| Formula | Space group | System | Theory | Result |
|---|---|---|---|---|
| scheelite-type lanthanum arsenate (101) | - | La termination above O | r2SCAN | energy of occupied surface states above the valence band maximum 0.24 eV; isotropic surface stress f (tensile positive) 0.8 N/m |
| ZnScCrS4 | Imma | (110) surface, ending in half a plane of Zn over S | r2SCAN | energy of occupied surface states above the valence band maximum 0.22 eV; isotropic surface stress f (tensile positive) 0.4 N/m |
| ZnSe2O5 | Pbcn | (010) surface, ending in ZnO3 over 2 Se | r2SCAN | energy of occupied surface states above the valence band maximum 0.18 eV; isotropic surface stress f (tensile positive) 0.8 N/m |
| BaSr2ZnO4 (001) | Cmcm, no. 63 | a half-occupied layer of BaZnO termination above O | r2SCAN | energy of occupied surface states above the valence band maximum 0.26 eV; onset of empty surface states below the bulk CB edge 0.39 eV; isotropic surface stress f (tensile positive) 0.2 N/m |
| spinel MgRh2O4 | Fd-3m | (110) surface, ending in half a plane of O over half a plane of Rh, half a plane of O and MgRhO2 | r2SCAN | energy of occupied surface states above the valence band maximum 0.38 eV; onset of empty surface states below the bulk CB edge 0.98 eV; isotropic surface stress f (tensile positive) 0.3 N/m |
| La4Bi2S9 (201) | Pnma, no. 62 | LaS termination above S and La | r²SCAN+rVV10 | energy of occupied surface states above the valence band maximum 0.26 eV; onset of empty surface states below the bulk CB edge 0.14 eV; isotropic surface stress f (tensile positive) 0.7 N/m |
| C2H6K3O8P (010) | P-1, no. 2 | a half-occupied layer of K termination above H | r²SCAN+rVV10 | energy of occupied surface states above the valence band maximum 0.15 eV; isotropic surface stress f (tensile positive) 0.0 N/m |
| CsLaP4O12 (10-2) | P21, no. 4 | a half-occupied layer of O termination above O | r2SCAN | energy of occupied surface states above the valence band maximum 0.68 eV; isotropic surface stress f (tensile positive) 0.5 N/m |